Crystal  Symmetry  Functional  net magnetic moment μ [μB per atom]
Th2PuS3  C2/m  DFT (r2SCAN)  0.00
NaMn6(P3O10)(P2O7)2  P21/m  r²SCAN+U  0.00
CsBeCrTe$_{3}$  Cmcm  r²SCAN+rVV10  0.50
SrCoNpO$_{5}$  C2/c  r²SCAN+U  0.50
HgNp(PO$_{4}$)$_{2}$  C2/m  DFT (r2SCAN)  0.00
CsMn$_{2}$P$_{2}$  I4/mmm  DFT (r2SCAN)  0.00
CrNb$_{3}$Te$_{6}$  P6$_{3}$22  r²SCAN+rVV10  0.31
RbLiTcCl$_{6}$  P$\bar{3}$1c  r²SCAN+rVV10  0.00